pristine ruthenium (0001) substrate, surface Ru atom (bonded to 9 Ru, and to O of the adsorbate; 0.1 Å above the adsorbate-free surface's top heavy atom) beside the adsorbed product of the step MoOCl4 → MoOCl3* + Cl*, coverage 0.99 per nm²
functional: PBEsol ΔSCF on r2SCAN+rVV10 geometries
remark: its lab check passed, but had no case like this; the product may have lower forms
BE(Ru 3d5/2) relative to the Fermi edge with single-line experimental calibration: 279.95 eV
ruthenium 3d5/2 core-electron binding energy shift (ΔCEBE) from the same level in the substrate: -0.05 eV